First-principles data

| Formula | Space group | System | Method | Remark | Surface energy [J/m²] |
|---|---|---|---|---|---|
| ordered InTe0.4Se0.2S0.4 | R-3m, no. 166 | (11-20) surface plane, 8.3 Å thick film | r²SCAN | - | 0.21 |
| Ca3Ga2Ge4 | C2/m, no. 12 | (010) surface plane, 8.2 Å thick film | GGA-PBEsol | - | 0.89 |
| YWC2 | Pnma, no. 62 | (110) surface plane, 4.3 Å thick film | PET-OMat-S (machine-learned potential) | - | 2.02 |
| Al2B2P3Sb | R3m, no. 160 | (11-20) surface plane, 9.1 Å thick film | PET-OMat-S (machine-learned potential) | - | 0.74 |
| Ca6AuSb2 | P-62m, no. 189 | (10-10) surface plane, 21.3 Å thick film | r²SCAN | - | 0.58 |
| IrSbAs | P2_1/c, no. 14 | (010) surface plane, 9.5 Å thick film | r²SCAN | - | 1.29 |
| TaCrN | P31m | (10-10) surface, 17.5 Å film | GGA-PBEsol | doubtful: a missing or small moment may come from starting with too little spin, or none | 2.81 |
| β-LiSn | I41/amd | (001) surface, 17.1 Å film | GGA-PBEsol | - | 0.72 |